Simulation summary

Within r2SCAN meta-GGA, triclinic N3Sr2W in P-1, No. 2 (at 600 K) is found to have a frequency below which heat is carried in 100 nm grains (50%) of 59 cm-1 and a frequency below which heat is carried in 100 nm grains (90%) of 184 cm-1.
Ag2PdCr2S6 in C2/m (at 300 K) was studied in r2SCAN meta-GGA, where its frequency below which heat is carried in 100 nm grains (50%) equals 96 cm-1 and its frequency below which heat is carried in 100 nm grains (90%) equals 175 cm-1.
Within r2SCAN+U, rhombohedral FeNi2O6Pd in R3, No. 146 (at 600 K) is found to have a frequency below which heat is carried in 100 nm grains (50%) of 100 cm-1 and a frequency below which heat is carried in 100 nm grains (90%) of 225 cm-1.
Within r2SCAN+rVV10, orthorhombic P6Sn2Sr5 in Pbam, No. 55 (at 600 K) is found to have a frequency below which heat is carried in 100 nm grains (50%) of 55 cm-1 and a frequency below which heat is carried in 100 nm grains (90%) of 122 cm-1.